Simulation summary

Task: estimate the MGGAC result for Sr2VS4 (space group I4/mmm).
Answer: density of states within about 0.2 eV of the Fermi energy 0.329 states/eV per atom, degree of spin polarisation around E$_F$ 90.07 % and highest spin moment of any atom 1.179 μ_B

Q: What does rVV10 give for NiCo$_2$Ir$_2$ZnGa$_2$ (space group P4mm, #99)?
A: The density of states within about 0.2 eV of the Fermi energy is 0.539 states/eV per atom, the degree of spin polarisation around E$_F$ is -33.49 % and the highest spin moment of any atom is 0.881 μ_B.

Q: What does revTPSS give for ZrTiGeSi3 (space group C2)?
A: The density of states within about 0.2 eV of the Fermi energy is 0.359 states/eV per atom.

Q: What does LAK give for Ti$_3$Al$_7$ (space group C2/m, #12) (-3.6% (001) biaxial strain)?
A: The density of states within about 0.2 eV of the Fermi energy is 0.425 states/eV per atom.

Task: estimate the rev-vdW-DF2 result for KOsOCl$_4$ (space group C2/m, #12) ([010] axis strained uniaxially by -1.6%).
Answer: density of states within about 0.2 eV of the Fermi energy 0.672 states/eV per atom, degree of spin polarisation around E$_F$ -47.19 %, highest spin moment of any atom 0.489 μ_B, energy difference ΔE with respect to the unstrained lattice 4.511 meV atom⁻¹ and uniaxial stress (tension positive) -4.001 GPa

Q: What does PBEsol give for Nb1 Rh2 Ru2 W1 (space group Imm2) (in the unit cell of NbWRu2Co2)?
A: The density of states within about 0.2 eV of the Fermi energy is 1.088 states/eV per atom.

Q: What does r2SCAN give for PbMgSe$_2$ (space group P4/mmm, #123)?
A: The density of states within about 0.2 eV of the Fermi energy is 0.264 states/eV per atom.

Q: What does r2SCAN give for BaAl$_2$NbO$_6$ (space group I$\bar{4}$2m, #121)?
A: The density of states within about 0.2 eV of the Fermi energy is 0.455 states/eV per atom.

Q: What does N12 give for Zr$_2$Co$_6$B (space group Fm$\bar{3}$m, #225)?
A: The density of states within about 0.2 eV of the Fermi energy is 0.681 states/eV per atom, the degree of spin polarisation around E$_F$ is -25.80 % and the highest spin moment of any atom is 0.500 μ_B.

Task: estimate the r2SCAN result for KU$_2$Te$_6$ (space group Immm, #71).
Answer: density of states within about 0.2 eV of the Fermi energy 0.403 states/eV per atom, degree of spin polarisation around E$_F$ 75.35 % and highest spin moment of any atom 2.327 μ_B

Q: What does optB88-vdW give for Na$_2$Sc$_2$As$_2$O (space group I4/mmm, #139)?
A: The density of states within about 0.2 eV of the Fermi energy is 0.103 states/eV per atom.

Task: estimate the TASK result for Ce$_2$CuRuSi$_2$ (space group P$\bar{4}$m2, #115).
Answer: density of states within about 0.2 eV of the Fermi energy 1.236 states/eV per atom, degree of spin polarisation around E$_F$ 58.35 % and highest spin moment of any atom 0.959 μ_B

Task: estimate the PBEsol result for SrYMg$_4$Pt$_2$ (space group Amm2, #38) ([100] axis strained uniaxially by +2%).
Answer: density of states within about 0.2 eV of the Fermi energy 0.558 states/eV per atom, energy difference ΔE with respect to the unstrained lattice 1.628 meV atom⁻¹ and uniaxial stress (tension positive) 1.138 GPa

Task: estimate the vdW-DF-C09 result for ruthenium(III) iodide (RuI$_3$) (space group P6$_3$/mcm, #193).
Answer: density of states within about 0.2 eV of the Fermi energy 0.941 states/eV per atom

Q: What does PBEsol+SOC give for ScZrP$_2$ (space group R$\bar{3}$m, #166)?
A: The density of states within about 0.2 eV of the Fermi energy is 0.382 states/eV per atom and the average Fermi velocity is 6.197 10⁵ m/s.

Q: What does r2SCAN give for indium monoselenide (InSe) (space group I4/mmm, #139) (+1% (001) biaxial strain)?
A: The density of states within about 0.2 eV of the Fermi energy is 0.040 states/eV per atom, the energy difference ΔE with respect to the unstrained lattice is 1.454 meV atom⁻¹ and the average in-plane stress (tensile positive) is 1.048 GPa.

Task: estimate the HSE06 result for Ni$_5$Ag$_2$Sn (space group I4/mmm, #139) (in the Ni$_5$Cu$_2$Sn lattice).
Answer: density of states within about 0.2 eV of the Fermi energy 0.281 states/eV per atom

Q: What does SCAN give for Nb$_3$Au$_2$ (space group I4/mmm, #139) (-0.5% (001) biaxial strain)?
A: The density of states within about 0.2 eV of the Fermi energy is 0.659 states/eV per atom.

Q: What does SOGGA11 give for tistarite (titanium(III) oxide) ([1$\bar{1}$00] axis strained uniaxially by +1.5%)?
A: The density of states within about 0.2 eV of the Fermi energy is 0.526 states/eV per atom.

Task: estimate the vdW-DF-C09 result for inverse Heusler Ti$_2$FeGa (space group F$\bar{4}$3m, #216) (+2.4% axial strain along [111] at fixed cross-section).
Answer: density of states within about 0.2 eV of the Fermi energy 1.689 states/eV per atom and average Fermi velocity 1.443 10⁵ m/s

Q: What does optB88-vdW give for VHfCN (space group R3m, #160)?
A: The density of states within about 0.2 eV of the Fermi energy is 0.472 states/eV per atom and the average Fermi velocity is 3.837 10⁵ m/s.

Task: estimate the r2SCAN result for nickel germanide (NiGe) (space group P2$_1$3, #198) ([111] axis strained uniaxially by +2%) (remark: doubtful: the average over energy may be far from the value at the Fermi level itself, and can even change the other way).
Answer: density of states within about 0.2 eV of the Fermi energy 0.391 states/eV per atom

Task: estimate the r2SCAN result for In4Bi (space group P-3m1) (remark: doubtful).
Answer: density of states within about 0.2 eV of the Fermi energy 0.417 states/eV per atom

Task: estimate the v2-sregTM result for Ni4AgSn (space group C2/m) (remark: doubtful: the average over energy may be far from the value at the Fermi level itself, and can even change the other way).
Answer: density of states within about 0.2 eV of the Fermi energy 0.902 states/eV per atom

Task: estimate the LDA result for BaNiPb$_3$ (space group I4mm, #107) (in the BaNiSn$_3$ lattice).
Answer: density of states within about 0.2 eV of the Fermi energy 0.343 states/eV per atom

Task: estimate the M06-SX result for In4N2AsSb (space group Pmm2).
Answer: density of states within about 0.2 eV of the Fermi energy 0.088 states/eV per atom

Q: What does MS-B86bl give for FeCo$_3$Au$_3$ (space group R3m, #160)?
A: The density of states within about 0.2 eV of the Fermi energy is 0.713 states/eV per atom, the degree of spin polarisation around E$_F$ is -61.78 % and the highest spin moment of any atom is 2.944 μ_B.

Task: estimate the r2SCAN+SOC result for Fe$_6$GaGe (space group P4/mmm, #123) (-1.5% (001) biaxial strain).
Answer: density of states within about 0.2 eV of the Fermi energy 0.417 states/eV per atom, highest spin moment of any atom 2.527 μ_B and maximum magnitude of the site-projected orbital moment 0.048 μ_B

Task: estimate the LDA (VWN) result for NbAlF$_3$ (space group Pm$\bar{3}$m, #221).
Answer: density of states within about 0.2 eV of the Fermi energy 1.257 states/eV per atom

Task: estimate the r2SCAN result for MgLa$_2$Co$_2$ (space group Cmmm, #65).
Answer: density of states within about 0.2 eV of the Fermi energy 0.739 states/eV per atom, degree of spin polarisation around E$_F$ -21.56 % and highest spin moment of any atom 1.354 μ_B

Q: What does r2SCAN+SOC give for PuIn3 (space group Pm-3m) (remark: not the ground state; doubtful)?
A: The density of states within about 0.2 eV of the Fermi energy is 1.062 states/eV per atom and the highest spin moment of any atom is 5.010 μ_B.

Task: estimate the TM result for lead diselenide (PbSe$_2$) (space group Fm$\bar{3}$m, #225).
Answer: density of states within about 0.2 eV of the Fermi energy 1.352 states/eV per atom and average Fermi velocity 3.755 10⁵ m/s